DFT results

- NbAsBr (C2/m, monoclinic): r2SCAN+D4 mass density 5.56 g/cm³, energy relative to competing phases 113 meV/atom, DOS at EF 0.22 per eV per atom
- AlRhO3 (R3c, rhombohedral): r²SCAN mass density 6.18 g/cm³, cohesive energy per atom 5.59 eV per atom
- Si(NH2)F3 (C222_1, orthorhombic): r2SCAN+rVV10 mass density 3.00 g/cm³, energy relative to competing phases 41 meV/atom, cohesive energy per atom 4.54 eV per atom
- Ho2Mo2C3 (C2/m, monoclinic): r²SCAN mass density 9.03 g/cm³, energy relative to competing phases 29 meV/atom, DOS at EF 0.36 per eV per atom
- BaPb2Sb2 (R-3m): r2SCAN+rVV10 mass density 7.27 g/cm³, energy relative to competing phases -55 meV/atom, cohesive energy per atom 3.40 eV per atom, DOS at EF 0.01 per eV per atom
- fluorite-type yttrium dihydride: r²SCAN mass density 4.29 g/cm³, energy relative to competing phases -27 meV/atom, cohesive energy per atom 3.73 eV per atom, DOS at EF 0.22 per eV per atom [measured: density = 4.29 g/cm³ (fcc)]
- InTaOCl4 (C2): r2SCAN+rVV10 mass density 4.58 g/cm³, cohesive energy per atom 4.52 eV per atom
- Hg2ZnF4 (C2/c, monoclinic): r2SCAN+rVV10 mass density 8.34 g/cm³, energy relative to competing phases 66 meV/atom, cohesive energy per atom 2.80 eV per atom